Within DFT-r2SCAN, Y2Pt3Al5 (space group Cmc21, orthorhombic) is found to have a second-highest principal plasma energy divided by the highest of 0.57, a fraction of incident solar radiation absorbed by a flat surface of 41 %, a daylight transmittance at a film thickness of 10 nm of 34 %, a plasmonic figure of merit −ε′/ε″ at 633 nm of 0.18, a reflectance at 633 nm of 52 % and a polarization-dependent reflectance difference (633 nm) of 9 points.
a TbInF4(01-11) slab (space group P3m1, trigonal) was studied in DFT-r2SCAN, where its surface energy per unit area equals 0.32 J/m^2.
a GaAlSiO4(011) slab (space group Pna21, orthorhombic) was studied in DFT-r2SCAN, where its surface energy per unit area equals 0.81 J/m^2.
ThCu5Sn (space group Pnma, orthorhombic) was studied in r²SCAN+rVV10, where its B_0 equals 131 GPa.
Li2LaScHg2Sb4 (space group P-3m1, trigonal) (temperature: 300, bands: hse06, doping: 20) was studied in r²SCAN's bands fitted to HSE06's (with spin-orbit coupling), where its signed HSE06+SOC energy gap of the underlying bands (negative = overlap) equals 0.02 eV.
a TiSnCl6(10-17) slab (space group R3, rhombohedral) was studied in r²SCAN+rVV10, where its surface energy per unit area equals 0.28 J/m^2.
Within DFT-PBEsol, Mg2InO2(BO3) (space group P2/m, monoclinic) is found to have a magnetization M of 0.00 μB per atom.
BaCa6Mg3Sn2Si6O24 (space group P-3, trigonal) was studied in r²SCAN+rVV10, where its theoretical energy gap equals 4.65 eV.
Within ensemble Monte Carlo (on r²SCAN's valleys corrected by HSE06), 3C-silicon carbide (bands: hse06, direction: fastest, kelvin: 300, field: 100, length: 50) is found to have a longitudinal electron mobility (∥ E, Monte Carlo) of 2900 cm2/V·s.
NaAsP2S6 (space group P21, monoclinic) was studied in DFT-r2SCAN, where its E_f equals -0.46 eV/atom.
Within DFT-r2SCAN, SrHfGeO5 (space group C2/c, monoclinic) is found to have a magnetization M of 0.00 μB per atom.
Cs2HfGe3O9 (space group P212121) was studied in r²SCANh, where its V/N equals 18.8 Å³ per atom.
Within DFT-r2SCAN, BaNiO3 (barium nickelate) (space group P63cm, hexagonal) (temperature: 300) is found to have a c-axis κ_lat at 300 K from first-principles Boltzmann transport (r²SCAN) of 36.70 W/mK.
HfMoTeSe3 (space group P-3m1, trigonal) was studied in rev-vdW-DF2, where its magnetization M equals 0.00 μB per atom.
Ba2Sr2Bi3SnO12 (space group R3) was studied in r²SCAN+rVV10, where its V/N equals 15.4 Å³ per atom.
Within Boltzmann equation in r²SCAN, BaNd2BeO5 (space group I4/mcm, tetragonal) (temperature: 300) is found to have an average lattice thermal conductivity at 300 K from the Boltzmann transport equation with r2SCAN of 5.45 W/mK, a lattice thermal conductivity along the least conductive direction at 300 K (r2SCAN) of 5.20 W/mK, a κ_ph anisotropy ratio (max/min, 300 K, r2SCAN-BTE) of 1.16, a mean relative phonon linewidth at 300 K (BTE, r2SCAN) of 1.98 % and a fractional contribution of intermode tunnelling to κ_ph at T = 300 K from the phonon Boltzmann equation in r2SCAN of 7.82 %.